DFT results

r²SCAN-D4/SMD//B3LYP-D4 predicts that the Sn-O bond-breaking step in wet etching of SnO2 (modeled by the Sn(OH)3-OSn(OH)3 cluster) by liquid water (6 further explicit waters, in pure water, hydrolysis) (remark: this method missed its lab check; a structure keeps a stray imaginary mode; the metal has fewer neighbors than in many solids, so may react far more easily than its film; the metal may hold too few waters; ωB97M-V's barriers on metals are below measured ones; forms with a further bridge, which can be much lower, were left out) has a ΔG‡(25 °C, largest rise from reactants or any earlier minimum) of 57.0 kJ/mol and a log10 of the Eyring rate constant per bond (s⁻¹) in pure water at 25 °C of 2.8.

rev-vdW-DF2 gives Ru(acac)3 on the Si-covered Ru(10-15) surface (Si coverage 5.9 nm⁻²) (1.69 nm² cell, acac: acetylacetonate) (remark: this method missed its lab check on clean surfaces) an E_ad (negative = bound) of -1.88 eV.